Computed values

[DFT-PBE] GdPt3Si (space group P4mm): rigidity modulus = 64.4 GPa, Young's modulus of elasticity = 169 GPa
[r²SCAN+U] Ac2FeAlO6 (space group Fm-3m): rigidity modulus = 117.2 GPa, Young's modulus of elasticity = 292 GPa
[DFT-PBE] TmCo2ScO6 (space group Pmn2_1): rigidity modulus = 98 GPa, Young's modulus of elasticity = 255 GPa
[DFT-PBE] CuBS2 (space group Pna2_1): rigidity modulus = 65 GPa, Young's modulus of elasticity = 164 GPa
[DFT (r2SCAN)] NaGaGe (space group P63/mmc): rigidity modulus = 25 GPa, Young's modulus of elasticity = 62 GPa
[DFT (r2SCAN)] TiNbVMoC4 (space group P3m1): rigidity modulus = 194 GPa, Young's modulus of elasticity = 481 GPa
[DFT (r2SCAN)] ReFeP (space group Pnma): rigidity modulus = 176 GPa, Young's modulus of elasticity = 445 GPa
[DFT-PBE] LaAg2 (space group Imma): rigidity modulus = 15.1 GPa, Young's modulus of elasticity = 42 GPa
[DFT (r2SCAN)] high-pressure cubic PdF2: rigidity modulus = 35 GPa, Young's modulus of elasticity = 96 GPa
[DFT-PBE] CePd4In3 (space group P4/mmm): rigidity modulus = 16.8 GPa, Young's modulus of elasticity = 48 GPa
[DFT-PBE] YNiZn (space group Pnma): rigidity modulus = 28.9 GPa, Young's modulus of elasticity = 78 GPa
[DFT-PBE] ErMoB3 (space group P2_1/m): rigidity modulus = 134.7 GPa, Young's modulus of elasticity = 325 GPa